{"compound": "Cu0.267Pd0.733RhO2", "space_group": "R-3m", "system": "randomly substituted solid solution", "method": "r2SCAN", "volume per atom [A^3/atom]": 12}
{"compound": "Au3O6Sc", "space_group": "P-1", "system": "point defect C_O, 2i position, fractional coordinates 0.18, 0.14, 0.65", "method": "r2SCAN with HSE06 band edges", "remark": "further charges may be stable", "number of unpaired spins in charge state 0": 0.00, "number of unpaired spins in charge state -1": 1, "number of unpaired spins in charge state -2": 0.00}
{"compound": "monoclinic HfO2", "space_group": "P2_1/c", "system": "Nb_Hf-N_i", "method": "PBE0", "remark": "Nb_Hf–N_i(-2) can rearrange into a lower defect; Nb_Hf–N_i(-3) can rearrange into a lower defect; Nb_Hf–N_i can rearrange into a lower defect", "transition level ε(3-/2-) measured from the VBM [eV]": 5.11}
{"compound": "ordered Sn0.5Ge0.5Te", "space_group": "R3m", "system": "point defect Sb_Sn, in the growth limit that most favours this defect", "method": "r2SCAN+rVV10 with HSE06 band edges", "charge-state +1 formation energy (E_F at the VB maximum) [eV]": 0.52, "charge-state 0 formation energy (E_F at the VB maximum) [eV]": 0.14, "charge-state -1 formation energy (E_F at the VB maximum) [eV]": 0.15}